Computed values

Q: What does PBEsol give for neutral Li at an interstitial site (Li_i) in MgBiO3 [R-3, no. 148] (70-atom cell, from the pure elements)?
A: The formation energy is -2.02 eV.

Task: estimate the r2SCAN+D3(BJ)-ATM result for a neutral In vacancy (site 2 of 5) in In5Ga3N8 [Pm] (32-atom cell, from the pure elements).
Answer: formation energy 6.23 eV